Computed values

[PET-OMat-S (machine-learned potential)] L12 Ni3Ge, +1.6% [111] uniaxial strain, lateral dimensions fixed: lowest Γ-point phonon frequency excluding acoustic modes (imaginary reported as negative) = 153.7 cm^-1
[PET-OMAD-S (machine-learned potential)] RhGa2 (I4/mcm) (remark: without LO-TO splitting): highest Γ-point phonon frequency = 286 cm^-1
[r²SCAN+SOC] WCu (P63/mmc): calculated band gap = 0.00 eV
[DFT-PBEsol] NaBiSn2O6 (R3, #146): static dielectric constant κ = 19.2
[GAM] Ba2V2Se2OF2 (I4/mmm, #139) (remark: not the ground state): magnetic moment = 0.67 μB/atom
[DFT-r2SCAN] Y3Ru2Au (P4/mmm, #123), uniaxial strain ε = -1.5% along [100] (remark: without LO-TO splitting): highest Γ-point phonon frequency = 211 cm^-1
[DFT-PBEsol] TiV5 (C2/m, #12): atomic volume = 13.5 Å³/atom
[DFT-HSE06] SrOsRuO6 (P312, #149): formation energy = -1.37 eV atom⁻¹
[DFT-PBEsol] CaNi4O8 (R-3m, #166): atomic volume = 11.7 Å³/atom
[MACE-MPA-0 (machine-learned potential)] NaAlTe2 (R-3m, #166): atomic volume = 27.1 Å³/atom
[DFT-PBEsol] carobbiite (KF), (111) biaxial strain, ε = -1.6%: total energy per atom referenced to zero strain = 2.035 meV per atom, average in-plane stress (tensile positive) = -0.883 GPa
[HISS] TiGa2Al3 (P-4m2): calculated band gap = 0.00 eV
[DFT-r2SCAN] Ga4S4TeSe (Imm2, #44): atomic volume = 25.5 Å³/atom
[DFT-PBEsol] Ir3Au (R-3m, #166), (0001) biaxial strain, ε = +2%: atomic volume = 15.1 Å³/atom
[PET-OMAD-S (machine-learned potential)] Hf2Mo3VC6 (P3m1, #156) (remark: without LO-TO splitting): highest Γ-point phonon frequency = 694 cm^-1
[DFT-PBEsol] Ta3Si (Pm-3m): formation energy = -0.18 eV atom⁻¹; vs observed: Ta3Si (P42/n): formation enthalpy -36.9 kcal/mol, or -0.4 eV/atom (298 K)
[revTPSS] Ca2AuBi (Fm-3m, #225), (001) biaxial strain, ε = -1.5%: atomic volume = 26.2 Å³/atom
[DFT-HSE06] Ag3VS3Se (R3m, #160): calculated band gap = 1.70 eV
[TPSS] BeGeSb2 (I-42d, #122) (remark: doubtful: the gap is so narrow that the bands may be crossed or inverted): calculated lowest direct band-gap energy E_dir = 0.428 eV
[DFT-r2SCAN] stannite Cu2HgSnSe4 (I-42m, #121), +1.5% [110] uniaxial strain, lateral dimensions fixed: total energy per atom referenced to zero strain = 1.626 meV per atom, σ (uniaxial, tension positive) = 1.399 GPa
[r²SCANh] Ga3Al2P4Sb (R3m, #160): atomic volume = 21.8 Å³/atom
[DFT (LDA)] MgHf2Sn (P4/mmm, #123) (remark: without LO-TO splitting): highest Γ-point phonon frequency = 271 cm^-1
[PET-OMat-S (machine-learned potential)] TiZn5Sb (P4/mmm): C11 = 68.88 GPa, C12 = 84.64 GPa, C13 = 60.40 GPa, C33 = 99.82 GPa, C44 = 37.74 GPa
[DFT-PBEsol] Mg2Pb4TeSSe4 (C2/m): atomic volume = 26.2 Å³/atom
[DFT-HSE06] ordered Hg0.2Zn0.8Te (I-4m2, #119), shear strain of +1.2% between the [100] and [001] directions (remark: without LO-TO splitting): highest Γ-point phonon frequency = 195 cm^-1
[DFT-HSE06] GeSi3 (R3m), +1.6% biaxial strain in the (0001) plane, other dimensions held: calculated band gap = 1.08 eV
[optB88-vdW] Nb2C (P-3m1, #164), uniaxial strain ε = -3.6% along [0001]: lowest Γ-point phonon frequency excluding acoustic modes (imaginary reported as negative) = 148.9 cm^-1
[r²SCAN+D3(BJ)] TiMoS4 (R3m, #160), uniaxial strain ε = -2.4% along [1-100]: lattice parameter along the a axis = 3.193 Å, c = 36.33 Å, mass density = 4.159 g/cm^3, mean nearest-neighbor separation = 2.394 Å, minimum first-shell distance around Mo = 2.394 Å, distance from molybdenum to the furthest atom in its first coordination sphere = 2.419 Å
[DFT-PBEsol] MnCo4Ga3 (R-3m, #166): atomic volume = 11.4 Å³/atom
[DFT (LDA)] Ba2SrPbSe4 (P2/m): formation energy = -1.82 eV atom⁻¹
[MACE-MPA-0 (machine-learned potential)] V6IrNi (Pm-3, #200): formation energy = -0.32 eV atom⁻¹
[vdW-DF] PbMoF6 (R-3, #148) (remark: doubtful: it relaxed to a cell whose proportions differ from the given one's by over 8%): calculated band gap = 0.00 eV